[r²SCAN+rVV10] RbB2F7 (Pc): net magnetic moment = 0.00 μB per atom
[r²SCAN with independent particles and HSE06's gap, at long wavelengths] SrCaSi (Pnma), gap: HSE06, wavelength: 589, thickness: 500: long-wave refractive index by independent particles = 3.51, long-wave birefringence by independent particles = 0.015
[DFT (r2SCAN)] RbGeCl3 (Pna21, orthorhombic): density = 2.77 g/cm³, energy above competing phases = 18 meV/atom, cohesive energy = 3.20 eV/atom
[GW (G0W0@r²SCAN)] BaPtH4 (C2/c, monoclinic), start: r²SCAN: calculated band gap = 4.39 eV
[r²SCAN+rVV10] Ca3SnS4 (Pm-3m): calculated least direct gap = 0.11 eV
[a learned potential, quasi-harmonic to first order, on a structure that the potential relaxed and DFT didn't] Mg5Rh6Sb6 (Im-3m, cubic): mean linear thermal expansion at 300 K by a learned potential = 12.6 10⁻⁶/K, mean linear thermal expansion from 300 to 1000 K by a learned potential = 13.1 10⁻⁶/K, mean Grüneisen parameter at 300 K by a learned potential = 1.86, thermal pressure coefficient at 300 K by a learned potential = 3.89 MPa/K, thermal expansion along a at 300 K by a learned potential = 12.6 10⁻⁶/K, thermal expansion along b at 300 K by a learned potential = 12.6 10⁻⁶/K
[r²SCAN+rVV10] Zr2PbC MAX phase: width of the hyperbolic range of photon energy = 0.00 eV, chroma C* = 4, lightness L* = 77, redness a* = -3, yellowness b* = 2, least plasma energy over polarisations = 3.07 eV
[DFT (LDA)] Mo6C2H (P-31m, trigonal): depth of absorption at 30.4 nm by TDDFT = 6.0 nm, depth of absorption at 58.4 nm by TDDFT = 6.1 nm, reflectance at 30.4 nm by TDDFT = 3.84 %, reflectance at 58.4 nm by TDDFT = 33.6 %